Calculated properties

Ti3MoB6 in Amm2 by r²SCAN -> volume 9.2 Å³ per atom
SrCaCuH6 in F-43m, #216 by r²SCAN -> volume 10.6 Å³ per atom
NiV3S6 in C2/m by r²SCAN -> largest atomic moment 1.66 μB, magnetisation 0.00 T, size of the spin polarisation at Fermi level 0.0 %
K3As in Fm-3m by r2SCAN+rVV10 -> density 2.50 g/cm³, energy above competing phases 20 meV/atom, cohesive energy 1.91 eV/atom [experiment: K3As (hexagonal, P63/mmc): density 2.14 g/cm³ (calculated from crystal structure)]
Pd2CuSn in Fm-3m, #225, compare: mixture by LDA -> theoretical band gap in LDA 0.00 eV
Ba3Pb4Te5Se2 in R-3m, #166 by r2SCAN+rVV10 -> density 6.72 g/cm³, energy above competing phases 14 meV/atom, cohesive energy 3.90 eV/atom
CsK2Au3Sb2 in R-3m, #166 by DD-RSH-CAM with spin-orbit coupling -> theoretical excess of the least direct gap over the band gap by DD-RSH-CAM 0.12 eV
Rb4CuO2I2 in Ibam, #72 by the learned potential PET-MAD, at its own relaxed structure and not DFT's -> volume in a learned potential, at its own relaxed structure 33.29 Å³ per atom, formation energy in a learned potential, at its own relaxed structures -1.350 eV per atom, energy above rivals in a learned potential, at its own relaxed structures 77 meV per atom
Na2AgSb in Cmcm, #63 by HSE06 -> theoretical least direct gap 1.15 eV
Ba2Os3Ir9P4 in I4mm, #107 by r²SCAN -> energy of formation -0.51 eV per atom
Fe3O3N in Ima2, #46 by r²SCAN -> volume 10.4 Å³ per atom
Cu3Mn5O12 in Im-3, #204 by r2SCAN+U -> energy of formation -1.53 eV per atom
antiperovskite Co3SnC in Pm-3m by r²SCAN -> volume 11.2 Å³ per atom
Cr6CSb2N in Fm-3m, no spin by PBE -> bulk modulus 222 GPa
GeCl4 in P21/c, #14 by HSE06 -> theoretical band gap 5.65 eV
Cs2KAl3F12 in R-3m, #166 by r²SCAN -> density 3.77 g/cm³, energy above competing phases -13 meV/atom, cohesive energy 4.97 eV/atom
Mg2NiN2 in I4/mmm, #139 by PBE -> energy of formation -0.37 eV per atom
TiCrAs in P-62m, #189 by LDA -> density 7.30 g/cm³, states at Fermi level 0.55 per eV per atom
CsCl-type GdCd in Pm-3m, #221 by r²SCAN -> energy of formation -0.36 eV per atom
LaTi2PtAl5 in P4mm, #99 by r²SCAN -> shear modulus 64 GPa, Young's modulus 160 GPa
Hf5Ru11B4 in P4/m, #83 by r²SCAN -> density 12.48 g/cm³, cohesive energy 6.92 eV/atom, states at Fermi level 0.42 per eV per atom
CaCdPb in P-62m, #189 by r²SCAN -> density 7.18 g/cm³, energy above competing phases 8 meV/atom, cohesive energy 2.50 eV/atom, states at Fermi level 0.18 per eV per atom
LiZnMn2S4 in I-4, #82 by r²SCAN -> density 3.16 g/cm³, cohesive energy 3.69 eV/atom, states at Fermi level 0.427 per eV per atom
Nb2RhB2H in P4/mbm, #127 by r²SCAN -> net moment 0.00 μB per atom